DFT results

At the transition-state theory on optB88-vdW//r2SCAN+rVV10 level, the reaction O-H* + Mo(MeCp)(CO)2(NO) → O-Mo(CO)2(NO)* + MeCpH (Mo(MeCp)(CO)2(NO) = dicarbonyl(methylcyclopentadienyl)(nitrosyl)molybdenum) on model SiOCH: methylated a-SiO₂, 2.8 Si-CH₃ nm⁻², 1.4 OH nm⁻² (1.45 nm² slab cell, gas phase at 10 Pa) (remark: not checked against measurements; one patch of a glass that a learned potential made; the slab may have a lower form) shows an E_a,des of the gaseous product at 250 °C (Arrhenius) of 1.06 eV and a 250 °C desorption rate constant of the gaseous product, as log10(k/s⁻¹) of 8.3.